Calculated properties

bare amorphous InGaZnO4, surface Zn atom (bonded to 3 O, and to N of the adsorbate; 1.6 Å below the adsorbate-free surface's top heavy atom) beside reacted SiH3(NMe2) (split into C2H8NSi (on O and Zn) and H (on Ga)), coverage 0.86 per nm² | r2SCAN ΔSCF on r2SCAN+rVV10 geometries (remark: its lab check passed, but had no case like this; one small patch, and a learned potential made the glass; other products may be lower) | Zn 2p3/2 BE shift from the substrate signal 0.12 eV | Zn 2p3/2 XPS shift due to initial-state effects, measured from the substrate's own peak 0.07 eV | Zn 2p3/2 core-level shift from the substrate line (final-state part only) 0.05 eV
hydroxylated wurtzite ZnO(0001), with 5.6 bridging OH per nm², surface Zn atom (bonded to 4 O; 1.3 Å below the adsorbate-free surface's top heavy atom; one of 2 alike) beside reacted EtOH (split into C2H5O (on Zn) and H (on O)), coverage 0.92 per nm² | PBEsol ΔSCF on r2SCAN+rVV10 geometries (remark: the slab has an unscreened polarization field; the slab's own field lowers the top's lines by roughly 0.2 eV against the substrate's; other products may be lower) | Zn 2p3/2 BE shift from the substrate signal 0.55 eV
Si-terminated bare CoSi2(111) surface (outermost trilayer Si-Co-Si), Zn atom (in C2H5Zn; bonded to C, and to 3 Si and 2 Co of the surface) of reacted ZnEt2 (split into C2H5Zn (on Co and Si) and C2H5 (on Si)), adsorbate coverage of 0.91 per nm² | r2SCAN ΔSCF on r2SCAN+rVV10 geometries (remark: not checked against measurements; other products may be lower) | core-level Zn 2p3/2 binding-energy shift (relative to Zn bonded to 2 C in gaseous ZnEt2, after adding the adsorbate-free surface's work function) -2.31 eV | initial-state part of the Zn 2p3/2 shift (relative to Zn bonded to 2 C in gaseous ZnEt2, after adding the adsorbate-free surface's work function) 1.02 eV | final-state (screening) part of the Zn 2p3/2 shift (relative to Zn bonded to 2 C in gaseous ZnEt2, after adding the adsorbate-free surface's work function) -3.33 eV
pristine NiAl (110) facet, Zn atom (in CH3Zn; bonded to C, and to 2 Ni and Al of the surface) of reacted ZnMe2 (split into CH3Zn (on Al and Ni) and CH3 (on Al and Ni)), adsorbate coverage of 1.08 per nm² | RPBE ΔSCF on r2SCAN+rVV10 geometries (remark: not checked against measurements; other products may be lower) | core-level Zn 2p3/2 binding-energy shift (relative to Zn bonded to 2 C in gaseous ZnMe2, after adding the adsorbate-free surface's work function) -2.63 eV
clean W(110) surface, Zn atom (in C2H5Zn; bonded to C, and to 3 W of the surface) of reacted ZnEt2 (split into C2H5Zn (on W) and C2H5 (on W)), adsorbate coverage of 0.88 per nm² | RPBE ΔSCF on r2SCAN+rVV10 geometries (remark: not checked against measurements; other products may be lower) | core-level Zn 2p3/2 binding-energy shift (relative to Zn bonded to 2 C in gaseous ZnEt2, after adding the adsorbate-free surface's work function) -2.60 eV
Mo(110), with half a layer of O in threefold hollows (2×1), Zn atom (bonded to 2 C, and to 3 Mo of the surface) of intact adsorbed ZnEt2, coverage 0.89 per nm² | PBEsol ΔSCF on r2SCAN+rVV10 geometries (remark: not checked against measurements; at best metastable, as a reacted form is lower) | core-level Zn 2p3/2 binding-energy shift (relative to Zn bonded to 2 C in gaseous ZnEt2, after adding the adsorbate-free surface's work function) -1.99 eV
clean Ir(111) surface, Zn atom (in CH3Zn; bonded to C, and to 3 Ir of the surface) of reacted ZnMe2 (split into CH3Zn (on Ir) and CH3 (on Ir)), adsorbate coverage of 0.98 per nm² | RPBE ΔSCF on r2SCAN+rVV10 geometries (remark: not checked against measurements; other products may be lower) | core-level Zn 2p3/2 binding-energy shift (relative to Zn bonded to 2 C in gaseous ZnMe2, after adding the adsorbate-free surface's work function) -2.42 eV
pristine RuAl (110) facet, Zn atom (bonded to 2 C, and to 2 Ru of the surface) of intact adsorbed ZnMe2, adsorbate coverage of 1.00 per nm² | RPBE ΔSCF on r2SCAN+rVV10 geometries (remark: not checked against measurements; at best metastable, as a reacted form is lower) | core-level Zn 2p3/2 binding-energy shift (relative to Zn bonded to 2 C in gaseous ZnMe2, after adding the adsorbate-free surface's work function) -2.71 eV
gaseous diethylzinc (ZnEt2), Zn atom (bonded to 2 C), isolated-molecule calculation | r2SCAN ΔSCF on r2SCAN+rVV10 geometries (remark: its lab check passed, but lacked some of these elements) | core-level Zn 2p3/2 binding-energy shift (relative to Zn bonded to 2 C in gaseous ZnMe2) -0.27 eV | initial-state part of the Zn 2p3/2 shift (relative to Zn bonded to 2 C in gaseous ZnMe2) -0.05 eV | final-state (screening) part of the Zn 2p3/2 shift (relative to Zn bonded to 2 C in gaseous ZnMe2) -0.22 eV